Calculated properties

DFT (LDA) run on ordered AlP0.25As0.5Sb0.25 (R3m) finished: formation energy = -0.4 eV/atom
r2SCAN-L run on ordered In2Si0.5Ge0.5STe2 (Amm2) (remark: doubtful: it includes the strain energy of another functional's geometry) finished: formation energy = -0.2 eV/atom
PET-MAD-S 1.6 (machine-learned potential) run on ordered In0.8Al0.2As0.2Sb0.8 (R3m) finished: formation energy = -0.2 eV/atom
DFT (LDA) run on RbClF2 (R-3m) (remark: doubtful: it includes the strain energy of another functional's geometry) finished: formation energy = -1.9 eV/atom
DFT (r2SCAN) run on CsLuSeTe (R3m) finished: formation energy = -1.7 eV/atom
hybrid DFT (HSE06) run on PtAg5 (P-6m2) (remark: doubtful: it includes the strain energy of another functional's geometry) finished: formation energy = 0.0 eV/atom
hybrid DFT (HSE06) run on WIr2Cu (I4/mmm) finished: formation energy = -0.2 eV/atom
SevenNet-l3i5 (machine-learned potential) run on CaBiBO4 (C2/m) finished: formation energy = -2.2 eV/atom
DFT (r2SCAN) run on TiVC (R-3m) finished: formation energy = -0.6 eV/atom
PET-OMat-S (machine-learned potential) run on Hg2Zn4S5Se (R3m) finished: formation energy = -0.5 eV/atom
r2SCAN+D3(BJ) run on BiInSb2Se6 (R3m) finished: formation energy = -0.4 eV/atom
DFT (r2SCAN) run on ordered InP0.25As0.25Sb0.5 (I-42m) finished: formation energy = -0.3 eV/atom
hybrid DFT (HSE06) run on trisodium phosphate (Na3PO4) (I-42m) finished: formation energy = -2.2 eV/atom; vs lab value: Na3PO4 (tetragonal, P-421c): formation enthalpy -1917 kJ/mol (298 K)
DFT-PBEsol run on W3Ru (Immm) finished: formation energy = 0.2 eV/atom
PET-MAD-S 1.6 (machine-learned potential) run on InGaAlBAsN3 (P1) finished: formation energy = -0.3 eV/atom
r2SCAN+rVV10 run on bismuth telluride (Bi2Te3) (C2/m) (remark: doubtful: it includes the strain energy of another functional's geometry) finished: formation energy = -0.2 eV/atom; vs lab value: Bi2Te3 (hexagonal, R-3m): formation enthalpy -78.7 kJ/mol (298 K)
DFT (r2SCAN) run on WCu2 (P6/mmm) finished: formation energy = 0.4 eV/atom
DFT-PBEsol run on Cs2TlInCl4 (P2/m) finished: formation energy = -1.4 eV/atom
TM run on MgCuP (P4/nmm) finished: formation energy = -0.4 eV/atom
rSCAN run on CuAgZnTiS4 (I-4) (remark: doubtful: it includes the strain energy of another functional's geometry) finished: formation energy = -0.9 eV/atom
DFT (r2SCAN) run on ordered BaAcO2I0.5Br0.5 (Amm2) finished: formation energy = -3.1 eV/atom
PET-OMat-S (machine-learned potential) run on Si3As4 (Fd-3m) finished: formation energy = 0.2 eV/atom
DFT (r2SCAN) run on ordered Ba0.25Sr0.5Ca0.25O (P4/mmm) finished: formation energy = -2.9 eV/atom
PET-OMat-S (machine-learned potential) run on HfZrTiTe3S3 (P1) (remark: doubtful: it includes the strain energy of another functional's geometry) finished: formation energy = -1.1 eV/atom